- ZrTiNSe (R3m, rhombohedral): GGA-PBEsol crystallographic density Dx 6.818 g/cc, average nearest-neighbor distance 2.294 Å, cell parameter a 3.299 Å, c-axis lattice parameter 17.99 Å, ⟨d⟩ from the N site to its 6 NNs 2.206 Å
- TiRuAl2 (F-43m), +2.4% biaxial strain in the (001) plane: r²SCAN crystallographic density Dx 5.808 g/cc, average nearest-neighbor distance 2.663 Å, shortest Ti–neighbor distance in the first coordination shell 2.663 Å, distance from Ti to its farthest first-shell neighbor 2.663 Å, ε⊥ (normal to the (001) plane) -3.345 %
- ZrTi₃N₂S₂ (P3m1, trigonal): r²SCAN crystallographic density Dx 5.276 g/cc, average nearest-neighbor distance 2.247 Å, cell parameter a 3.248 Å, c-axis lattice parameter 11.26 Å, ⟨d⟩ from the N site to its 6 NNs 2.165 Å
- Ge₂STeSe₂ (Cm, monoclinic): rVV10 crystallographic density Dx 4.210 g/cc, average nearest-neighbor distance 2.397 Å, cell parameter a 11.12 Å, b 6.250 Å, c-axis lattice parameter 6.179 Å, β (conventional cell) 121.8 deg
- PdCaF6 (R-3): r²SCAN crystallographic density Dx 3.804 g/cc, average nearest-neighbor distance 1.957 Å, cell parameter a 5.183 Å, c-axis lattice parameter 14.66 Å, ⟨d⟩ from the Ca site to its 6 NNs 2.269 Å [experiment: density = 3.81 g/cm³ (LiSbF6 type, X-ray), a = 5.19, c = 14.59 Å (LiSbF6 type)]
- SrB₂Te₄ (Cccm, orthorhombic): r²SCAN crystallographic density Dx 5.087 g/cc, average nearest-neighbor distance 2.449 Å, cell parameter a 6.106 Å, b 11.49 Å, c-axis lattice parameter 11.53 Å, ⟨d⟩ from the Te site to its 2 NNs 2.290 Å
- SrLaAgIn (F-43m, cubic): r²SCAN crystallographic density Dx 6.129 g/cc, average nearest-neighbor distance 3.406 Å, cell parameter a 7.867 Å, ⟨d⟩ from the In site to its 8 NNs 3.406 Å
- Ba₃P₂O₂Te₆ (P-3m1, trigonal): r²SCAN crystallographic density Dx 4.632 g/cc, average nearest-neighbor distance 2.264 Å, cell parameter a 7.982 Å, c-axis lattice parameter 8.261 Å, average first-shell bond length around the Te site 2.461 Å
- ordered NaBr₀.₅Cl₀.₅ (P4/nmm, tetragonal), (4,4) superlattice: r²SCAN crystallographic density Dx 2.790 g/cc, average nearest-neighbor distance 2.813 Å, cell parameter a 4.086 Å, c-axis lattice parameter 23.01 Å, mean bond length at the Br site for 6-fold coordination 2.919 Å, mean bond length at the Cl site for 6-fold coordination 2.850 Å
- K₂AgF₃ (Immm, orthorhombic): r²SCAN crystallographic density Dx 3.898 g/cc, average nearest-neighbor distance 2.524 Å, cell parameter a 3.668 Å, b 5.211 Å, c-axis lattice parameter 10.83 Å, ⟨d⟩ from the K site to its 6 NNs 2.619 Å
- CaZn₃Au₄ (P4/mmm, tetragonal): r²SCAN crystallographic density Dx 12.12 g/cc, average nearest-neighbor distance 2.781 Å, cell parameter a 4.524 Å, c-axis lattice parameter 6.856 Å, average first-shell bond length around the Zn site 2.897 Å
- Ta₂ZnGa₃ (R-3m, rhombohedral): r²SCAN crystallographic density Dx 11.74 g/cc, average nearest-neighbor distance 2.633 Å, cell parameter a 5.080 Å, c-axis lattice parameter 12.08 Å, ⟨d⟩ from the Ta site to its 16 NNs 2.982 Å
- RbAuICl (R3m, rhombohedral): GGA-PBEsol crystallographic density Dx 3.753 g/cc, average nearest-neighbor distance 2.591 Å, cell parameter a 5.518 Å, c-axis lattice parameter 22.39 Å, ⟨d⟩ from the Rb site to its 6 NNs 3.485 Å
- BaScZn₄ (Pmmm, orthorhombic): GGA-PBEsol crystallographic density Dx 5.950 g/cc, average nearest-neighbor distance 2.681 Å, cell parameter a 3.293 Å, b 4.447 Å, c-axis lattice parameter 8.459 Å, ⟨d⟩ from the Ba site to its 14 NNs 3.351 Å
- Hg₃HfTi₂N₆ (C2/m, monoclinic): HSE crystallographic density Dx 9.762 g/cc, cell parameter a 5.552 Å, b 9.617 Å, c-axis lattice parameter 6.389 Å, β (conventional cell) 106.8 deg, ⟨d⟩ from the Hg site to its 6 NNs 2.800 Å
- Mg₂Ge (P-62m, hexagonal): r²SCAN crystallographic density Dx 3.397 g/cc, average nearest-neighbor distance 2.744 Å, cell parameter a 7.064 Å, c-axis lattice parameter 4.115 Å, d_min(Mg–any atom) 2.669 Å [experiment: Mg2Ge (antifluorite, Fm-3m): density = 3.08 g/cm³]